compound & space group & system & method & result \\
\hline
Zn3Bi4Sb2 & No. 2 & - & GGA-PBEsol & formation energy 0.11 eV/atom \\
K6MnTe4 & No. 186 & - & r2SCAN+rVV10 & density 3.11 g/cm³; energy above competing phases -14 meV/atom; cohesive energy 2.89 eV/atom \\
Na2ICl & R-3m & - & r2SCAN+rVV10 & magnetic moment 0.00 μB/atom \\
Hf3Zn3O(311) & No. 227 & - & r2SCAN+rVV10 & surface energy 1.97 J/m2 \\
Ac2HgS4 & No. 12 & - & r²SCAN & formation energy -1.88 eV/atom \\
HfZrSb & I4/mmm & - & r²SCAN & density 9.71 g/cm³; energy above competing phases -5 meV/atom; cohesive energy 5.52 eV/atom; states at Fermi level 0.57 per eV per atom \\
LuGaN2 & No. 33 & - & HSE & magnetic moment 0.00 μB/atom \\
CuPd5Se8(111) & No. 216 & - & r²SCAN & adsorption energy of H by r2SCAN -0.23 eV; adsorption energy of OOH by r2SCAN 3.805 eV; adsorption energy of H less that of OOH by r2SCAN -4.04 eV \\
Sc3AgGa2 & P-3m1 & (01-12) surface & r²SCAN & work function 3.39 eV \\
Rb2CN2 & No. 12 & - & r²SCAN & magnetic moment 0.00 μB/atom \\
GeTe7Se8O32 & P1 & - & r2SCANh & magnetic moment 0.00 μB/atom \\
Y2AuSn & No. 38 & - & r²SCAN & bulk modulus 78 GPa \\